[G0W0+BSE] Cs3H2F (space group P-3m1): median energy of the optical transitions = 8.207 eV
[r2SCAN] Ti4Ru2NiAl9 (space group P4mm): elastic constant C33 = 191.5 GPa, elastic constant C44 = 106.6 GPa, Poisson's ratio (Hill average) = 0.282, longitudinal speed of sound in a polycrystal = 6.966 km/s, transverse speed of sound in a polycrystal = 3.837 km/s, elastic Debye temperature = 519.2 K